With LDA, we obtain for InScO3 (space group No. 161) (pressure: 15 GPa) (remark: doubtful) a hole effective mass mh* harmonically averaged over directions of 1.860 m₀.
With PET-OMat-S (machine-learned potential), we obtain for RuCo2NiSi8 (space group R3m) (-2% biaxial strain in the (10-10) plane) a volume per atom of 13.3 Å3/atom.